Task: estimate the rev-vdW-DF2 result for IrCp(CO)2 adsorbed on Ir(111) precovered with 5.6 CO per nm² (slab cell with a surface area of 1.61 nm²) (remark: an adsorbate's ring lies on the surface, and has nearly left its metal).
Answer: shortest bond from adsorbate Ir to surface Ir 2.60 Å, shortest bond from adsorbate C to surface Ir 1.99 Å, longest C-C bond length within the adsorbate 1.52 Å, longest Ir-C bond length within the adsorbate 2.15 Å and longest C-O bond length within the adsorbate 1.18 Å